Calculated properties

We ran DFT-r2SCAN on BaSrSn2N4 (I-4) and found that its mean electron mass is 0.27 electron masses.